{"compound": "Cu5Au2Zn4", "space_group": "C2/m", "method": "r2SCAN meta-GGA", "real part ε_1 of the complex permittivity for 633 nm light": -16, "dielectric loss factor ε″ at 633 nm wavelength": 4.8}
{"compound": "TiNbPd4", "space_group": "Pmmm", "method": "r2SCAN meta-GGA", "real part ε_1 of the complex permittivity for 633 nm light": 5.8, "dielectric loss factor ε″ at 633 nm wavelength": 22}